Relaxed structures from a DFT study of MoO2Br2 adsorbed on Si-terminated Mo3Si(110) precovered with 7.4 Br per nm²

They can include metastable forms and reference structures, such as a clean host or a free molecule. Learned potentials proposed many of the starting structures, and made any amorphous part.

A slab (Br12Mo49O2Si24), relaxed in rev-vdW-DF2 with the first 32 atoms held:
87
Lattice="11.9807 0 0 -3.9936 11.2955 0 0 0 27.5" pbc="T T F"
Si 5.99 0 6
Si 9.984 1.412 6
Si 1.997 2.824 6
Si 5.99 4.236 6
Si -1.997 5.648 6
Si 1.997 7.06 6
Si 5.99 8.472 6
Si -1.997 9.884 6
Mo 0.499 0.706 6.865
Mo 3.494 0.706 6.865
Mo -0.499 3.53 6.865
Mo 8.486 3.53 6.865
Mo 4.493 6.354 6.865
Mo 7.488 6.354 6.865
Mo 0.499 9.178 6.865
Mo 3.494 9.178 6.865
Mo 7.987 0.706 7.729
Mo 5.99 2.118 7.729
Mo 3.994 3.53 7.729
Mo 1.997 4.942 7.729
Mo 0 6.354 7.729
Mo -1.997 7.766 7.729
Mo 7.987 9.178 7.729
Mo 5.99 10.589 7.729
Mo 1.498 2.118 8.594
Mo 10.483 2.118 8.594
Mo 6.489 4.942 8.594
Mo 9.485 4.942 8.594
Mo 2.496 7.766 8.594
Mo 5.491 7.766 8.594
Mo -1.498 10.589 8.594
Mo 1.498 10.589 8.594
Si 11.973 0.002 9.424
Si 3.999 1.402 9.442
Si 7.982 2.834 9.443
Si 0.007 4.233 9.425
Si 4.003 5.634 9.424
Si 7.999 7.07 9.437
Si -0.012 8.46 9.438
Si 3.984 9.897 9.424
Mo 9.401 0.635 10.329
Mo 2.58 3.6 10.33
Mo 1.446 6.268 10.309
Mo -1.465 6.411 10.333
Mo -2.527 9.12 10.332
Mo 6.542 9.262 10.31
Mo 6.541 0.827 10.37
Mo 5.44 3.411 10.367
Mo -0.001 2.117 11.07
Mo 5.997 6.365 11.066
Mo 3.993 7.765 11.123
Mo 1.989 9.164 11.065
Mo 1.996 0.694 11.155
Mo 9.984 3.541 11.156
Mo 7.997 4.95 11.158
Mo -0.011 10.581 11.156
Mo 0.371 4.805 12.037
Mo 7.616 10.726 12.039
Mo 3.595 5.157 12.078
Mo 8.427 7.641 12.07
Mo -0.438 7.886 12.073
Mo 4.394 10.377 12.075
Mo 4.332 1.872 12.249
Mo 7.648 2.37 12.252
Si 9.998 1.404 12.664
Si 1.981 2.828 12.664
Si 5.988 4.29 12.676
Si 1.973 7.024 12.687
Si 6.012 8.508 12.688
Si 1.991 11.245 12.671
Si -1.957 5.714 12.868
Si -2.033 9.818 12.863
Br 4.733 5.099 14.542
Br 3.232 10.445 14.525
Br 11.015 0.45 14.58
Br 0.968 3.776 14.571
Br 0.775 7.75 14.602
Br 7.242 7.757 14.576
Br 4.266 1.718 14.758
Br 7.72 2.525 14.761
Br 9.807 5.394 15.134
Br -1.808 10.141 15.126
O 4.766 8.661 16.747
Br 8.64 0.48 17.996
Br 7.766 9.316 18.11
Mo 5.375 9.492 18.093
O 4.74 8.75 19.471

A slab (Br12Mo49O2Si24), relaxed in rev-vdW-DF2 with the first 32 atoms held:
87
Lattice="11.9807 0 0 -3.9936 11.2955 0 0 0 27.5" pbc="T T F"
Si 5.99 0 6
Si 9.984 1.412 6
Si 1.997 2.824 6
Si 5.99 4.236 6
Si -1.997 5.648 6
Si 1.997 7.06 6
Si 5.99 8.472 6
Si -1.997 9.884 6
Mo 0.499 0.706 6.865
Mo 3.494 0.706 6.865
Mo -0.499 3.53 6.865
Mo 8.486 3.53 6.865
Mo 4.493 6.354 6.865
Mo 7.488 6.354 6.865
Mo 0.499 9.178 6.865
Mo 3.494 9.178 6.865
Mo 7.987 0.706 7.729
Mo 5.99 2.118 7.729
Mo 3.994 3.53 7.729
Mo 1.997 4.942 7.729
Mo 0 6.354 7.729
Mo -1.997 7.766 7.729
Mo 7.987 9.178 7.729
Mo 5.99 10.589 7.729
Mo 1.498 2.118 8.594
Mo 10.483 2.118 8.594
Mo 6.489 4.942 8.594
Mo 9.485 4.942 8.594
Mo 2.496 7.766 8.594
Mo 5.491 7.766 8.594
Mo -1.498 10.589 8.594
Mo 1.498 10.589 8.594
Si 4.013 1.426 9.404
Si 7.976 2.811 9.433
Si -0.006 4.268 9.411
Si 0.023 8.465 9.421
Si 4.01 9.886 9.428
Si 7.966 11.268 9.423
Si 4.011 5.665 9.451
Si 7.985 7.088 9.46
Mo 9.431 0.636 10.349
Mo 6.551 0.768 10.346
Mo 2.529 3.61 10.269
Mo -1.464 6.464 10.329
Mo 5.448 3.466 10.373
Mo 1.442 6.266 10.404
Mo -2.533 9.113 10.361
Mo 6.553 9.238 10.433
Mo 1.993 0.688 11.053
Mo 0.002 2.105 11.051
Mo 9.989 3.528 11.099
Mo 8.003 4.978 11.08
Mo 3.947 7.785 11.108
Mo 2.008 9.239 11.119
Mo 0.012 10.607 11.109
Mo 6.012 6.368 11.17
Mo 4.345 1.927 12.011
Mo 7.622 2.285 12.108
Mo 0.341 4.657 12.138
Mo 3.59 5.051 12.057
Mo -0.386 8.003 12.061
Mo 7.701 10.741 12.129
Mo 8.45 7.774 12.22
Mo 4.368 10.516 12.166
Si 1.969 2.774 12.626
Si -1.957 5.593 12.618
Si 9.965 1.458 12.702
Si 5.935 0.038 12.842
Si 6.153 4.26 12.75
Si 1.968 7.172 12.75
Si 5.799 8.417 12.766
Si -1.859 9.981 12.844
O 4.824 4.567 13.745
O 2.728 6.014 13.736
Mo 4.666 6.612 13.974
Br 7.463 9.162 14.305
Br 11.479 1.228 14.484
Br 3.222 2.255 14.504
Br 0.431 7.917 14.519
Br 7.417 2.983 14.632
Br 9.246 6.327 14.609
Br 4.668 10.905 14.622
Br 0.3 4.522 14.662
Br -1.759 10.333 15.148
Br 1.522 11.184 15.089
Br 3.655 8.136 15.635
Br 6.257 6.177 15.831

A slab (Br12Mo49O2Si24), relaxed in rev-vdW-DF2 with the first 32 atoms held:
87
Lattice="11.9807 0 0 -3.9936 11.2955 0 0 0 27.5" pbc="T T F"
Si 5.99 0 6
Si 9.984 1.412 6
Si 1.997 2.824 6
Si 5.99 4.236 6
Si -1.997 5.648 6
Si 1.997 7.06 6
Si 5.99 8.472 6
Si -1.997 9.884 6
Mo 0.499 0.706 6.865
Mo 3.494 0.706 6.865
Mo -0.499 3.53 6.865
Mo 8.486 3.53 6.865
Mo 4.493 6.354 6.865
Mo 7.488 6.354 6.865
Mo 0.499 9.178 6.865
Mo 3.494 9.178 6.865
Mo 7.987 0.706 7.729
Mo 5.99 2.118 7.729
Mo 3.994 3.53 7.729
Mo 1.997 4.942 7.729
Mo 0 6.354 7.729
Mo -1.997 7.766 7.729
Mo 7.987 9.178 7.729
Mo 5.99 10.589 7.729
Mo 1.498 2.118 8.594
Mo 10.483 2.118 8.594
Mo 6.489 4.942 8.594
Mo 9.485 4.942 8.594
Mo 2.496 7.766 8.594
Mo 5.491 7.766 8.594
Mo -1.498 10.589 8.594
Mo 1.498 10.589 8.594
Si 11.971 0.013 9.436
Si 4.015 1.433 9.398
Si 7.975 2.809 9.45
Si -0.014 4.247 9.427
Si 4.013 5.662 9.439
Si 7.998 7.081 9.446
Si 0.004 8.465 9.409
Si 4.023 9.921 9.44
Mo 2.524 3.617 10.249
Mo 6.544 0.761 10.335
Mo 9.475 0.687 10.431
Mo 5.449 3.481 10.387
Mo 1.427 6.273 10.383
Mo -1.47 6.489 10.354
Mo -2.539 9.127 10.367
Mo 6.55 9.243 10.357
Mo 3.963 7.778 11.05
Mo 2.01 0.702 11.064
Mo 10.003 3.529 11.093
Mo 8.033 4.982 11.067
Mo 6.036 6.372 11.147
Mo 1.969 9.207 11.079
Mo 0.015 10.616 11.11
Mo 0.012 2.124 11.184
Mo 4.371 1.913 12.008
Mo 3.581 5.076 12.031
Mo 7.612 2.236 12.122
Mo 0.358 4.718 12.143
Mo -0.371 8.033 12.097
Mo 4.324 10.429 12.102
Mo 7.646 10.668 12.133
Mo 8.474 7.868 12.281
Si 2.092 2.893 12.625
Si -1.959 5.571 12.633
Si 1.96 7.199 12.709
Si 5.917 8.483 12.65
Si 5.973 0.058 12.843
Si 6.156 4.288 12.762
Si -1.843 10.017 12.854
Si 9.249 0.946 13.505
Br -0.393 1.481 13.704
O 4.802 4.638 13.71
O 2.799 6.185 13.761
Mo 4.744 6.706 13.753
Br 7.46 9.326 14.39
Br 3.291 2.297 14.518
Br 7.315 3.29 14.602
Br 9.201 6.42 14.589
Br 0.436 7.975 14.57
Br 4.003 9.101 14.594
Br 0.34 4.55 14.69
Br -1.7 10.465 15.127
Br 1.711 11.293 15.123
Br 9.256 0.817 15.82
Br 5.991 6.524 15.882

A slab (Br12Mo49O2Si24), relaxed in rev-vdW-DF2 with the first 32 atoms held:
87
Lattice="11.9807 0 0 -3.9936 11.2955 0 0 0 27.5" pbc="T T F"
Si 5.99 0 6
Si 9.984 1.412 6
Si 1.997 2.824 6
Si 5.99 4.236 6
Si -1.997 5.648 6
Si 1.997 7.06 6
Si 5.99 8.472 6
Si -1.997 9.884 6
Mo 0.499 0.706 6.865
Mo 3.494 0.706 6.865
Mo -0.499 3.53 6.865
Mo 8.486 3.53 6.865
Mo 4.493 6.354 6.865
Mo 7.488 6.354 6.865
Mo 0.499 9.178 6.865
Mo 3.494 9.178 6.865
Mo 7.987 0.706 7.729
Mo 5.99 2.118 7.729
Mo 3.994 3.53 7.729
Mo 1.997 4.942 7.729
Mo 0 6.354 7.729
Mo -1.997 7.766 7.729
Mo 7.987 9.178 7.729
Mo 5.99 10.589 7.729
Mo 1.498 2.118 8.594
Mo 10.483 2.118 8.594
Mo 6.489 4.942 8.594
Mo 9.485 4.942 8.594
Mo 2.496 7.766 8.594
Mo 5.491 7.766 8.594
Mo -1.498 10.589 8.594
Mo 1.498 10.589 8.594
Si 4.01 1.421 9.436
Si 7.984 2.817 9.421
Si -0.014 4.249 9.422
Si 3.986 5.639 9.441
Si 7.989 7.051 9.442
Si -0.011 8.475 9.428
Si 4.002 9.886 9.429
Si -3.978 11.288 9.437
Mo 9.438 0.612 10.324
Mo 6.548 0.771 10.319
Mo 5.452 3.475 10.334
Mo 2.545 3.591 10.325
Mo 1.427 6.283 10.312
Mo 6.568 9.249 10.332
Mo -1.453 6.477 10.368
Mo -2.557 9.061 10.371
Mo 2.009 0.74 11.102
Mo 0.016 2.129 11.137
Mo 9.981 3.514 11.065
Mo 3.998 7.763 11.073
Mo 1.995 9.171 11.141
Mo -0.003 10.587 11.108
Mo 7.975 4.932 11.153
Mo 5.986 6.339 11.159
Mo 7.589 2.28 12.048
Mo 0.419 4.761 12.027
Mo 4.397 2.013 12.067
Mo 3.596 5.025 12.065
Mo 4.36 10.433 12.092
Mo 7.586 10.792 12.082
Mo 8.316 7.51 12.246
Mo -0.322 8.025 12.224
Si 6.044 0.024 12.703
Si 9.98 1.386 12.689
Si 9.981 5.596 12.664
Si 2.011 7.032 12.665
Si 5.971 8.468 12.672
Si -1.983 9.932 12.668
Si 2.057 2.874 12.856
Si 5.942 4.168 12.867
Br -0.767 4.835 14.509
Br -3.239 10.653 14.53
Br 4.862 0.84 14.575
Br 8.679 2.083 14.585
Br 3.04 6.201 14.591
Br 4.973 9.465 14.608
Br -0.175 8.254 14.742
Br 8.296 7.305 14.756
Br 1.847 2.635 15.138
Br 6.125 4.481 15.132
O -1.018 10.895 17.187
Br 2.125 9.69 17.451
Mo -0.157 9.854 18.205
Br -1.264 7.726 18.326
O -0.163 10.552 19.741

A slab (Br12Mo49O2Si24), relaxed in rev-vdW-DF2 with the first 32 atoms held:
87
Lattice="11.9807 0 0 -3.9936 11.2955 0 0 0 27.5" pbc="T T F"
Si 5.99 0 6
Si 9.984 1.412 6
Si 1.997 2.824 6
Si 5.99 4.236 6
Si -1.997 5.648 6
Si 1.997 7.06 6
Si 5.99 8.472 6
Si -1.997 9.884 6
Mo 0.499 0.706 6.865
Mo 3.494 0.706 6.865
Mo -0.499 3.53 6.865
Mo 8.486 3.53 6.865
Mo 4.493 6.354 6.865
Mo 7.488 6.354 6.865
Mo 0.499 9.178 6.865
Mo 3.494 9.178 6.865
Mo 7.987 0.706 7.729
Mo 5.99 2.118 7.729
Mo 3.994 3.53 7.729
Mo 1.997 4.942 7.729
Mo 0 6.354 7.729
Mo -1.997 7.766 7.729
Mo 7.987 9.178 7.729
Mo 5.99 10.589 7.729
Mo 1.498 2.118 8.594
Mo 10.483 2.118 8.594
Mo 6.489 4.942 8.594
Mo 9.485 4.942 8.594
Mo 2.496 7.766 8.594
Mo 5.491 7.766 8.594
Mo -1.498 10.589 8.594
Mo 1.498 10.589 8.594
Si 4.009 1.421 9.438
Si 7.985 2.818 9.419
Si -0.014 4.25 9.421
Si 3.986 5.639 9.442
Si 7.99 7.05 9.442
Si -0.011 8.474 9.43
Si 4.002 9.885 9.429
Si -3.978 11.288 9.438
Mo 9.437 0.612 10.322
Mo 6.547 0.771 10.315
Mo 5.451 3.475 10.333
Mo 2.545 3.591 10.325
Mo 1.427 6.283 10.314
Mo 6.569 9.249 10.331
Mo -1.452 6.479 10.373
Mo -2.555 9.06 10.371
Mo 2.01 0.74 11.104
Mo 0.018 2.131 11.137
Mo 9.982 3.516 11.062
Mo 3.998 7.764 11.074
Mo 1.995 9.172 11.142
Mo -0.003 10.587 11.11
Mo 7.974 4.933 11.151
Mo 5.986 6.34 11.159
Mo 7.584 2.279 12.04
Mo 0.418 4.759 12.029
Mo 4.4 2.014 12.071
Mo 3.596 5.024 12.065
Mo 4.358 10.433 12.092
Mo 7.584 10.789 12.08
Mo 8.315 7.511 12.247
Mo -0.316 8.03 12.237
Si 6.043 0.027 12.703
Si 9.984 1.388 12.68
Si 9.978 5.594 12.665
Si 2.012 7.033 12.668
Si 5.971 8.472 12.674
Si -1.983 9.929 12.668
Si 2.059 2.873 12.856
Si 5.941 4.168 12.867
Br -0.767 4.841 14.504
Br -3.241 10.652 14.531
Br 4.876 0.831 14.595
Br 8.666 2.097 14.559
Br 3.051 6.196 14.586
Br 4.97 9.477 14.61
Br 8.296 7.301 14.752
Br -0.171 8.277 14.756
Br 1.846 2.645 15.145
Br 6.136 4.484 15.131
O 9.592 3.995 17.417
Br 10.938 0.904 17.504
Br 7.104 1.823 18.103
Mo 9.383 2.563 18.293
O 9.72 2.913 19.909
